First-principles data

Within PBEsol on HSE06 geometries, Hf on Y's site next to interstitial H in cubic Y2O3 (Ia-3) (charge -1, spin 1/2, on the Y site with 6 O at a mean 2.28 Å, about C1 symmetry, nucleus: Y with 6 O at 2.24 to 2.39 Å, 3.81 Å from the atom with the most spin) (remark: hardly checked against measurements for such a metal; the orbital term is left out, and may be large; the isotropic part lacks core polarization) is found to have an isotropic part of the ⁸⁹Y hyperfine tensor of -23.5 MHz and an anisotropic ⁸⁹Y hyperfine parameter b (A∥ = a + 2b) of -2.42 MHz.